DFT results

According to DFT (r2SCAN), a neutral vacant Ni site (Va<sub>Ni</sub>) in ScNiAl<sub>2</sub> (space group Cmcm) (at the Ni-rich extreme) has a unrelaxed formation energy of 2.41 eV and a change of net moment of 0.0 μB.
At the DFT (r2SCAN) level, a neutral Ti vacancy in TiSb2 (space group I4/mcm) (Ti-rich) shows a unrelaxed formation energy of 2.35 eV and a change of net moment of 0.0 μB.
According to DFT (r2SCAN), a neutral Ti vacancy in Ba3SrTi4O12 (space group I4mm) (Ti-rich) has a unrelaxed formation energy of 17.20 eV and a change of net moment of 2 μB.
According to r²SCAN+rVV10, a neutral vacant S site (Va<sub>S</sub>) in Cs<sub>3</sub>Re<sub>3</sub>S<sub>4</sub>I<sub>4</sub> (space group Fm-3m) (at the S-rich extreme) has a unrelaxed formation energy of 3.21 eV and a change of net moment of 0.0 μB.
According to DFT (r2SCAN), a neutral vacant Zn site (Va<sub>Zn</sub>) in LaZnGa (space group P6<sub>3</sub>/mmc) (at the Zn-rich extreme) (remark: Another defect let the crystal relax to a form that is 20 meV per atom lower, so the crystal is unstable at 0 K, and these numbers are for the undistorted form) has a unrelaxed formation energy of 1.54 eV.
At the DFT (r2SCAN) level, a neutral vacant S site (Va<sub>S</sub>) in HP2-SiS<sub>2</sub> (Wyckoff 4e, x = 0.26, y = 0.14, z = 0.25, sulfur-rich growth conditions) shows a unrelaxed formation energy of 3.42 eV and a change of net moment of 0.0 μB.
At the DFT (r2SCAN) level, a neutral vacant S site (Va<sub>S</sub>) in Sr<sub>2</sub>CuInO<sub>3</sub>S (space group P4/nmm) (at the S-rich extreme) (remark: Another defect let the crystal relax to a form that is 3 meV per atom lower, so the crystal is unstable at 0 K, and these numbers are for the undistorted form) shows a unrelaxed formation energy of 3.82 eV and a change of net moment of 0.0 μB.
At the DFT (r2SCAN) level, a neutral vacant Ca site (Va<sub>Ca</sub>) in CCTO (CaCu<sub>3</sub>Ti<sub>4</sub>O<sub>12</sub>) (at the Ca-rich extreme) shows a unrelaxed formation energy of 9.42 eV and a change of net moment of 2 μB.